Formula, Functional, Remark, Static dielectric constant ε_0
"amorphous SiAlON (24.9 at.% Si, 15.3 at.% Al, 34.1 at.% O and 25.7 at.% N)", r2SCAN, a learned potential made the glass, 7.872
amorphous silicon yttrium oxide (Si0.79Y0.21O1.895), r2SCAN, a learned potential made the glass, 6.010